Computed values

[PBEsol+DMFT at 600 K with a fixed double counting, paramagnetic] Ga-1212 (GaCu₂YSr₂O₇), double counting: fixed, bands: pbesol, kelvin: 600: DMFT spectral gap in the paramagnetic state = 0.0 eV, effective mass enhancement from dynamical mean-field theory = 2.83, γ per formula unit (DMFT) = 13.4 mJ/(mol K²), largest long-time local moment (z component, paramagnetic DMFT) = 0.34 Bohr magnetons, largest DMFT instantaneous on-site magnetic moment (z component) = 0.822 Bohr magnetons
[PBEsol+DMFT at 600 K with a fixed double counting, paramagnetic] Al₅NbTi₂ (space group I4/mmm): DMFT spectral gap in the paramagnetic state = 0.0 eV, effective mass enhancement from dynamical mean-field theory = 1.19, γ per formula unit (DMFT) = 15.0 mJ/(mol K²), largest DMFT instantaneous on-site magnetic moment (z component) = 1.71 Bohr magnetons, largest long-time local moment (z component, paramagnetic DMFT) = 0.23 Bohr magnetons
[PBEsol+DMFT at 600 K with a fixed double counting, paramagnetic] TiRe3 (space group P63/mmc): DMFT spectral gap in the paramagnetic state = 0.0 eV, effective mass enhancement from dynamical mean-field theory = 1.04, γ per formula unit (DMFT) = 9.0 mJ/(mol K²), DMFT local moment μ_loc (instantaneous) = 1.574 Bohr magnetons, long-lived local magnetic moment (DMFT) = 0.10 Bohr magnetons
[r2SCAN+DMFT at 600 K with a fixed double counting, paramagnetic] MnHfGe (space group Pnma), double counting: fixed, bands: r2scan, kelvin: 600: DMFT spectral gap in the paramagnetic state = 0.0 eV, long-lived local magnetic moment (DMFT) = 2.08 Bohr magnetons, largest DMFT instantaneous on-site magnetic moment (z component) = 2.74 Bohr magnetons